Calculated properties

Zr3Ru4P4 in Immm, orthorhombic
functional: r²SCAN
permittivity at 633 nm (ε1): 5.0
permittivity at 633 nm (ε2): 21

Y2FeRh2Ir2B4 in Fmmm, orthorhombic
functional: r²SCAN
colour CIELAB (L*): 78
colour CIELAB (a*): 0.00
colour CIELAB (b*): 8
colour CIELAB (C*): 8

ScCu4Au in F-43m, cubic
functional: r²SCAN
mean Bader basin volume (Sc): 10.4 Å³
mean Bader basin volume (Cu): 12.7 Å³
mean Bader basin volume (Au): 21.3 Å³

NbFeAs in F-43m, cubic
functional: r²SCAN
gap slope with pressure: -1.5 meV/GPa
calculated gap slope with log volume: 0.31 eV
calculated least direct gap slope with log volume: -1.63 eV
hydrostatic bulk modulus: 202 GPa